Computed values

Al4ZnCdO8 (F-43m) by HSE06 hybrid DFT → theoretical direct gap Eg,dir 5.069 eV
GdBa2SbO6 (Fm-3m) by DFT (PBEsol) (remark: without LO-TO splitting) → maximum zone-center phonon frequency (no LO-TO splitting) 742 cm^-1
ScRbC2O6 (R-3) by r2SCAN meta-GGA → static k value 7.8
GaTaHf (P4/nmm) by r2SCAN+rVV10 (remark: doubtful: it includes the strain energy of another functional's geometry) → heat of formation -0.41 eV/atom
B2NP (P-4m2), at 2 GPa by r2SCAN meta-GGA (remark: without LO-TO splitting) → maximum zone-center phonon frequency (no LO-TO splitting) 928 cm^-1
Nb2TaSb3 (Imm2) by r2SCAN meta-GGA → unit cell dimension a 3.724 Å, b lattice parameter 3.725 Å, unit cell dimension c 36.71 Å, mass density 9.549 g/cm³, average nearest-neighbor distance 2.793 Å, shortest center-to-vertex distance in the Sb coordination polyhedron 2.786 Å
double perovskite Sr2AlTaO6 (Fm-3m), +2.4% uniaxial strain along [001] by HSE06+BSE → binding energy Eb of the lowest-energy direct exciton 0.632 eV, BSE refractive index at 589 nm 2.115
Mg3RuNi2In3 (P-62m) by r2SCAN+rVV10 → volume per atom 16.9 Å³/atom
Zn3MgGe4O12 (C2) by G0W0+BSE → BSE refractive index at 589 nm 1.865
RhPdYMg (F-43m) by HSE06 hybrid DFT → average DOS within approximately ±0.2 eV of the Fermi level 0.405 states/eV per atom, ⟨vF⟩ 5.353 10⁵ m/s
BeMgGe2P4 (I-4) by MS0 → theoretical band gap 1.81 eV
Al2Zn4Mg (C2/m) by DFT (PBEsol) → lowest optical-branch frequency at the BZ center (negative for an imaginary mode) 73.72 cm^-1, λe-ph 0.475, mean free path le of conduction electrons at 300 K 11.64 nm
PtScMg (P21/m) by DFT-LDA → average DOS within approximately ±0.4 eV of the Fermi level 0.601 states/eV per atom
AlNiPtCo2Si (I212121), -1% biaxial strain in the (100) plane by r2SCAN meta-GGA → volume per atom 13.2 Å³/atom
PtRbCsH2 (R3m) by EV93 → electron effective mass 0.72 m_0
NiSi2 (Fm-3m), +2.25% biaxial strain in the (110) plane, other dimensions held by HSE06 hybrid DFT → theoretical band gap 0.00 eV
AuCa2Sb (Fm-3m) by r2SCAN meta-GGA → lowest optical-branch frequency at the BZ center (negative for an imaginary mode) 43.88 cm^-1
hexagonal TaB2 by HSE06 hybrid DFT (remark: doubtful: it includes the strain energy of another functional's geometry) → heat of formation -0.72 eV/atom [observed: formation enthalpy = -52 kcal/mol, or -0.752 eV/atom (AlB2 type, 298 K)]
Hf2Ir2BiSb (P-4m2) by r2SCAN meta-GGA → mixing enthalpy with respect to F-43m HfIrSb and F-43m HfIrBi 2.951 meV atom⁻¹
Cu2NiFe (P4mm) by r2SCAN+rVV10 → average DOS within approximately ±0.2 eV of the Fermi level 0.523 states/eV per atom, ⟨vF⟩ 5.061 10⁵ m/s, electron spin polarization in an energy window around EF -48.72 %, maximum local spin moment 2.961 μ_B
Al4InSb5 (I-4) by PET-OMAD-S (machine-learned potential) (remark: without LO-TO splitting) → maximum zone-center phonon frequency (no LO-TO splitting) 307 cm^-1
Cu3YLa2O6 (C2/m) by r2SCAN meta-GGA → heat of formation -2.57 eV/atom
Mg2STe (R3m), +3% shear strain between [1-100] and [0001] by PET-OMat-S (machine-learned potential) → E(ε) − E(0) 0.967 meV atom⁻¹, τ_shear 0.366 GPa
GaAgPdBa (R3m) by r2SCAN+SOC → volume per atom 25.1 Å³/atom